DFT results

InGaZnO4 quenched into the amorphous state at 3 K ps⁻¹, O atom (bonded to 3 In and 1 Ga at 1.89 to 2.30 Å), no defects, quench #5 by HSE06 on r²SCAN geometries (remark: such values missed their lab check; a learned potential made the glass) → NQCC C_Q for ¹⁷O -2.09 MHz